Calculated properties

When ordered HgTe0.5S0.5 (P-4m2) is calculated with PET-OMat-S (machine-learned potential), the Debye temperature from elastic constants is 140.8 K.
When the (110) surface of CoAuAgGa (P4mm) (film thickness 4.1 Å) is calculated with PBEsol, the surface energy is 1.3 J m⁻².